DFT results

- MnAl3 (space group I4/mmm): r2SCAN, from the Fermi surface mean intraband plasma frequency 3.99 eV